Calculated properties

With DFT-r2SCAN, we obtain for B₂₈C₃ (P1) an energy above the convex hull of competing phases of 23 meV per atom and an E_coh of 6.38 eV atom⁻¹. With r2SCAN+rVV10, we obtain for Sc₂SbS₅ (C2/m) a cell volume per atom of 22.7 Å³ per atom. Calculations on FeWO3F3 (R3) with r2SCAN+U+rVV10 yield a ΔEf of -2.39 eV atom⁻¹. Calculations on half-Heusler ZrNiGe (F-43m) with DFT-r2SCAN yield a cell volume per atom of 16.7 Å³ per atom.